DFT results

formula, symmetry, system, functional, remark, result
Zn₂CdMg₃O₆, P3m1, under an applied pressure of 2.5 GPa, PBEsol, -, calculated direct band gap 1.655 eV
MgAgP, Pnma, -, PBE, without LO-TO splitting, top zone-centre optical mode 303 cm^-1
SnPtS₃Se, P3m1, -, PBE+D3(BJ), -, calculated band gap 0.57 eV
AlCu₆Pt, R3̄m, -, EAM (force field), -, volume 12.6 Å^3/atom
Ru₃MoTa₂Si₃, Amm2, -, BLYP, -, volume 15.3 Å^3/atom
Ni₉Fe₂Mn, Cmmm, -, LDA, -, electronic density of states near the Fermi level (within about 0.4 eV) 0.980 states/eV per atom; spin polarization near EF -32.09 %; highest spin magnetic moment among all atomic sites 3.170 μ_B
PbGeSiO₆, P2, -, PBE, -, ΔEf -1.59 eV/atom
Al₂PCl, P6̄m2, -, rev-vdW-DF2, -, ΔEf -0.28 eV/atom